{"compound": "Zn3Cu2PtZr3", "space_group": "P-62m", "method": "TM", "mean atomic volume [A^3/atom]": 16.2}
{"compound": "GaRuAl", "space_group": "Cmcm", "method": "GGA-PBEsol", "mean atomic volume [A^3/atom]": 13.7}